Computed values

[r2SCAN+rVV10] Cd3MgTe4 (Amm2): cell volume per atom = 34.3 Å³ per atom
[r2SCAN] RhPdO2 delafossite(11-23) slab: E_surf = 1.62 J/m²